Computed values

[TASK] N on Si's site near the interface of SiO2 on Si(001) (model 3), 7.3 Å into the Si from interface 1 (remark: one site in one model; shallow levels aren't counted): equilibrium charge state at E_F = E_VBM of Si = 0.00 e, thermodynamically stable charge state for E_F at the Si CBM = -1 e